Computed values

| compound | system | functional | remark | Gibbs adsorption energy within the harmonic approximation at 200 °C and 10 Pa [eV] | Gibbs adsorption energy within the harmonic approximation at 300 °C and 10 Pa [eV] | Gibbs adsorption energy within the harmonic approximation at 400 °C and 10 Pa [eV] |
|---|---|---|---|---|---|---|
| Al(CH3CH(CH2)CH3)2(Me-amd) adsorbed on Al-terminated RuAl(100) | Me-amd: N,N'-dimethylacetamidinate | r2SCAN+rVV10//rev-vdW-DF2 | the same calculation in rev-vdW-DF2 missed its lab check on binding energies | -0.24 | 0.12 | 0.46 |
| Al(C2H5)3 adsorbed on Al/Ni-terminated NiAl(110) | - | r2SCAN+rVV10//rev-vdW-DF2 | the same calculation in rev-vdW-DF2 missed its lab check on binding energies | 0.06 | 0.35 | 0.64 |
| WO2Br2 adsorbed on W(110) | - | optB88-vdW//rev-vdW-DF2 | the same calculation in rev-vdW-DF2 missed its lab check on binding energies; a bond is so stretched that an adsorbate may be little more than its pieces | -3.23 | -2.94 | -2.66 |
| CoCp(CO)2 adsorbed on Co/Si-terminated CoSi(100) | - | RPBE//rev-vdW-DF2 | the same calculation in rev-vdW-DF2 missed its lab check on binding energies | 0.63 | 0.92 | 1.20 |
| MoCl5/MoSi2(10-11) (hexagonal phase, Si termination) | - | rev-vdW-DF2 | this method missed its lab check on binding energies; the surface itself rearranges | -1.54 | -1.24 | -0.94 |
| CH2CO on Ni-terminated δ-Ni2Si(100), indexed with b < a < c | - | rev-vdW-DF2 | this method missed its lab check on binding energies | -0.10 | 0.16 | 0.42 |
| chd adsorbed on Si-terminated TiSi(210) (axes b < c < a) | chd: 1,3-cyclohexadiene | optB88-vdW//rev-vdW-DF2 | the same calculation in rev-vdW-DF2 missed its lab check on binding energies | 0.18 | 0.46 | 0.74 |
| HF adsorbed on Si-terminated IrSi(011) (axes b < a < c) | - | optB88-vdW//rev-vdW-DF2 | the same calculation in rev-vdW-DF2 missed its lab check on binding energies | 0.61 | 0.80 | 0.99 |
| surface-bound MoO2Cl2 on (001)-oriented, Mo/N-terminated beta-phase Mo2N | - | rev-vdW-DF2 | this method missed its lab check on binding energies | -3.93 | -3.63 | -3.33 |
| Rh(acac)(cod) adsorbed on Rh(211) | acac: acetylacetonate, cod: 1,5-cyclooctadiene | r2SCAN+rVV10//rev-vdW-DF2 | the same calculation in rev-vdW-DF2 missed its lab check on binding energies; the slab's lower magnetic state isn't used | -2.14 | -1.82 | -1.50 |
| H2O adsorbed on Sc/Si-terminated ScSi(010) (axes c < a < b) | - | RPBE//rev-vdW-DF2 | the same calculation in rev-vdW-DF2 missed its lab check on binding energies | 0.55 | 0.76 | 0.97 |
| CH3CH(CH3)OH adsorbed on Si/Ti-terminated C54-TiSi2(131) (axes a < b < c) | - | RPBE//rev-vdW-DF2 | the same calculation in rev-vdW-DF2 missed its lab check on binding energies | 0.46 | 0.71 | 0.95 |
| CH3C(CH2)CH3 adsorbed on the Mo (110) facet | - | optB88-vdW//rev-vdW-DF2 | the same calculation in rev-vdW-DF2 missed its lab check on binding energies | -0.25 | 0.02 | 0.30 |
| (CH3)3CNH2 adsorbed on the Ru (0001) facet | - | r2SCAN+rVV10//rev-vdW-DF2 | the same calculation in rev-vdW-DF2 missed its lab check on binding energies | -0.36 | -0.10 | 0.16 |
| N(CH3)3 adsorbate on Al-terminated γ-TiAl (110) | - | r2SCAN+rVV10//rev-vdW-DF2 | the same calculation in rev-vdW-DF2 missed its lab check on binding energies; the slab's lower magnetic state isn't used | 0.13 | 0.38 | 0.62 |
| SiI3CH2CHCH2 adsorbed on Si-terminated PtSi(011) (axes b < a < c) | - | rev-vdW-DF2 | this method missed its lab check on binding energies | -0.42 | -0.08 | 0.24 |